r2SCAN-D4//PBE0-D3(BJ) gives the gas-phase reaction CH2CHCHCO → CH2CHCH + CO (remark: not checked against measurements; a species has a lower, rearranged form) a reaction enthalpy at 298 K of 278.5 kJ/mol.
PBEsol ΔSCF on r2SCAN+rVV10 geometries predicts that a C atom (in C2H3O2; bonded to 3 H and C) of reacted acetic acid (split into C2H3O2 (on Ga) and H (on O)) on bare β-Ga2O3(010) (coverage 0.73 per nm²) (remark: not checked against measurements; the surface is metastable, as it has a lower form; other products may be lower) has a core-level C 1s binding-energy shift (relative to C bonded to 3 H and C in gaseous AcOH) of -0.02 eV.